First-principles data

* AgCaTeF [P4/nmm]: HSE06 unit-cell edge length a 4.174 Å, c 9.656 Å, mass density 5.814 g cm⁻³, ⟨dNN⟩ 2.656 Å, smallest first-neighbour distance of calcium 2.417 Å, longest center-to-vertex distance in the Ca coordination polyhedron 2.417 Å